Computed values

GeO5Sn3 (P21)
functional: r2SCAN
rms displacement at 298 K (Sn, a): 0.119 Å
rms displacement at 298 K (Sn, b): 0.100 Å
rms displacement at 298 K (Sn, c): 0.126 Å
rms displacement at 298 K (Ge, a): 0.082 Å
rms displacement at 298 K (Ge, b): 0.088 Å
rms displacement at 298 K (Ge, c): 0.077 Å

Ca2Pb (Pnma), missing lead atom (VPb)
functional: HSE06
transition level above valence band (+2/+1): 0.00 eV
transition level below conduction band (+2/+1): 0.36 eV
transition level above valence band (+1/0): 0.24 eV
transition level below conduction band (+1/0): 0.12 eV